First-principles data

Formula & System & Functional & Remark & Ga 2p XPS binding energy shift vs. the mean over Ga atoms in the defect-free film [eV] \\
\hline
amorphous Ga2O3 & Ga atom (neighbours O at 1.90, 1.93, 2.04, 2.05, 2.10 and 2.12 Å; nearest metal Ga at 2.87 Å; 2.66 Å from the defect) at interstitial H (charge +1; as a hydroxyl; nearest metals Ga at 2.3 Å, Ga at 2.6 Å, Ga at 2.7 Å, Ga at 2.7 Å and Ga at 2.9 Å) & HSE06 ΔSCF on r2SCAN geometries & not checked against measurements; a learned potential made the glass; without the cell's charged background, about 0.2 eV higher per unit of positive charge & 0.34 \\